AuHf6Mo11O48 (P1) by r²SCAN+rVV10 (remark: the magnetic order is undecided) -> net magnetic moment 0.02 μB/atom
Nb3WSe8 (P63/mmc) by r²SCAN+rVV10 -> density 7.00 g/cm³, energy above competing phases 14 meV/atom, cohesive energy 5.07 eV/atom, states at Fermi level 0.46 per eV per atom
MgCdGe2P4 (I-4) by DFT-HSE06 -> volume 22.2 Å³/atom
LiRhGe4 (I4/mcm) by r²SCAN+rVV10 -> density 7.06 g/cm³, cohesive energy 4.20 eV/atom, states at Fermi level 0.192 per eV per atom